Simulation summary

With r²SCAN+rVV10, we obtain for a Cl atom (in BCl2; bonded to B, and to Ir of the surface) of reacted BCl3 (split into BCl2 (on Ir) and Cl (on Ir)) on clean Ir(111) (coverage 0.98 × 10¹⁴ cm⁻²) (remark: other products may be lower) a bonded Cl–B distance of 1.87 Å, a Cl(adsorbate)-Ir(surface) bond distance of 2.51 Å and a vertical position with respect to the top non-H surface atom prior to adsorption of 2.5 Å.
Calculations on an O atom (bonded to 1 Ga and 3 Zn; 3.34 Å from the defect) at an O vacancy (charge 0; the missing O was bonded to 1 In, 1 Ga and 1 Zn; nearest metals Zn at 1.5 Å, Ga at 1.6 Å, In at 2.5 Å, Ga at 3.1 Å and Ga at 3.1 Å) in amorphous InGaZnO_x (In/Ga/Zn molar ratio 1/3/2) with HSE06 on r²SCAN geometries (remark: such values missed their lab check; a learned potential made the glass) yield a ¹⁷O quadrupolar coupling constant C_Q of -2.95 MHz.